First-principles data

## NaLi2Bi3S6 in C2/m, -1.5% biaxial strain in the (010) plane
PBE results
electron effective mass m*: 0.26 m_0